Simulation summary

r²SCAN+rVV10 gives K2MgHf2Te6 [C2/m] a calculated Eg (direct) of 1.28 eV and a bandgap calculated with spin–orbit coupling (SOC) of 0.58 eV.
HSE predicts that C12H15ClN2O5 [P-1, #2] has a calculated Eg (direct) of 4.34 eV and a bandgap calculated with spin–orbit coupling (SOC) of 4.34 eV.
HSE predicts that double perovskite Ba2YBiO6 has a calculated Eg (direct) of 3.86 eV, a bandgap calculated with spin–orbit coupling (SOC) of 3.90 eV and a calculated SOC-corrected minimum direct gap of 3.90 eV.
HSE predicts that CaFeV(P2O7)2 [P1] has a calculated Eg (direct) of 2.58 eV.